Calculated properties

We ran DFT-LDA on a Si substitutional on Ga (Si_Ga) (site 2 of 3) in As₅Ga₃In₃P [Cm, #8] (substituted fraction x = 1/9) and found that its computed energy of the lowest unoccupied state relative to the highest occupied state is 0.000 eV.
When neutral antisite Al on the Ag sublattice (Al_Ag) in AgAl₂Cu₂ [P4/mbm, #127] (40-atom supercell, elemental reference states) is calculated with r2SCAN+D4, the E_f is 0.46 eV.
We ran HSEsol on Cl₅Cs₂Tl₃ (010) [C2/m, #12] (4.6 Å thick) and found that its computed VBM–CBM gap is 4.85 eV.
When Co₄Ni (100) [C2/m, #12] (10.6 Å thick) is calculated with MS0, the net spin moment is 1.60 μB per atom.
When Al substituting for Mo (site 1 of 2) in delta-MoN [P63mc] (1 in 16) is calculated with r2SCAN meta-GGA (remark: doubtful: a reported test of magnetic order or of stability may not show what is said of it), the average bond length at the dopant site (6 nearest neighbors) is 2.072 Å.
We ran DFT (PBEsol) on Sn substituting for Ti (site 3 of 3) in Ti5Al2C3 [R-3m] (1 in 20) and found that its D(E) averaged from about 0.4 eV below to about 0.4 eV above EF is 0.358 states/eV per atom.
We ran DFT-LDA on GeSbF5 [P1] and found that its computed VBM–CBM gap is 4.30 eV.
When a neutral Te vacancy (V_Te) (site 2 of 2) in Bi₃SeTe₂ [P3̄m1, #164] (36-atom supercell, elemental reference states) is calculated with DFT-LDA (remark: doubtful: it includes the strain energy of another functional's geometry), the E_f is 1.78 eV.
When a Pt substitutional on Cu (Pt_Cu) in AlCu₂Ti [Fm3̄m, #225] (substituted fraction x = 1/16) is calculated with r2SCAN meta-GGA, the unit cell dimension a is 6.001 Å, the average bond length at the dopant site (8 nearest neighbors) is 2.644 Å and the relative change in volume per atom is 0.890 %.
We ran DFT (PBEsol) on a neutral Ga vacancy (V_Ga) (site 2 of 2) in AlGaSb₂ [P4̄m2, #115] (48-atom supercell, elemental reference states) (remark: doubtful) and found that its E_f is 2.03 eV.
When GaInNb₂Pd₄ [Pmmm, #47] is calculated with r2SCAN meta-GGA, the computed VBM–CBM gap is 0.00 eV.
We ran r2SCAN meta-GGA on CrIrTi₂ [P4/mmm, #123] and found that its volume per atom is 14.2 A^3/atom.